DFT results

[r²SCAN] monoclinic ordered Sn0.3Ge0.3Si0.4 (Cm, monoclinic), Sn_Ge[0] (next to 1 Si and 3 Sn), 30-atom supercell, elemental reference states (remark: doubtful: it includes the strain energy of another functional's geometry): formation energy = 0.5 eV
[PBE+D3] trigonal ordered In0.25Ga0.75Se0.5S0.5 (P3m1, trigonal), V_In[0], 32-atom supercell, elemental reference states (remark: doubtful: it includes the strain energy of another functional's geometry): formation energy = 2.4 eV
[GGA-PBEsol] Hf3Zr (Pmm2), neutral Hf vacancy (site 3 of 3), 32-atom cell, Hf-rich: formation energy = 2.2 eV
[vdW-DF-cx] WMo3N4 (P-6m2), neutral B interstitial, 32-atom cell, from the pure elements (remark: doubtful: it includes the strain energy of another functional's geometry): formation energy = 5.1 eV
[MACE-MPA-0 (machine-learned potential)] delafossite LaCuO2 (R-3m), neutral O vacancy, 32-atom cell, from the pure elements: formation energy = 5.2 eV
[GGA-PBE] Bi2InSbTe3Se3, neutral In-on-Te antisite (next to 2 Bi, 2 In and 2 Sb) in a sheet, 20-atom cell, from the pure elements: formation energy = 1.5 eV
[GGA-PBEsol] CdMnSSe (R3m), neutral S vacancy, 32-atom cell, from the pure elements: formation energy = 2.6 eV
[RPBE] Si4GeSn3 (R3m), neutral Sn-on-Si antisite (next to 4 Si), 32-atom cell, from the pure elements (remark: doubtful: it includes the strain energy of another functional's geometry): formation energy = 0.4 eV
[SevenNet-0 (machine-learned potential)] rhombohedral BiRuO3 (R3c, rhombohedral), Bi_Ru[0], 30-atom supercell, elemental reference states (remark: doubtful: it relaxed to a cell whose proportions differ from the given one's by over 8%): formation energy = -0.3 eV
[SevenNet-0 (machine-learned potential)] rhombohedral ordered Sc0.5In0.5N (R-3m, rhombohedral), V_Sc[0], 28-atom supercell, elemental reference states: formation energy = 5.8 eV
[GGA-PBE] wurtzite MgO (P63mc), neutral Mg vacancy, under +2.25% of biaxial strain in the (0001) plane, 36-atom cell, O-rich: formation energy = 3.1 eV
[GGA-PBE] tetragonal ordered MgSn0.5Si0.5N2 (I-4, tetragonal), Mg_Si[0], 40-atom supercell, elemental reference states: formation energy = 5.5 eV
[GGA-PBE] trigonal BaCd2CSe (P3m1, trigonal), V_Cd[0] (3-fold site), -1% biaxial epitaxial strain on (0001) (ordered-phase indexing), 30-atom simulation cell, elemental phases as reference: formation energy = 1.2 eV
[MACE-MPA-0 (machine-learned potential)] trigonal TaNbN (P31m, trigonal), B_i[0], 27-atom supercell, elemental reference states: formation energy = 0.0 eV
[PET-MAD-S 1.6 (machine-learned potential)] monoclinic ordered Ge0.75Si0.25 (Cm, monoclinic), V_Ge[0] (site 3 of 9), 36-site supercell, μ_Ge at the Ge-rich limit: formation energy = 3.2 eV
[MACE-MPA-0+D3(BJ) (machine-learned potential)] rutile HfO2 (P42/mnm), neutral O vacancy, 24-atom cell, Hf-rich: formation energy = 0.8 eV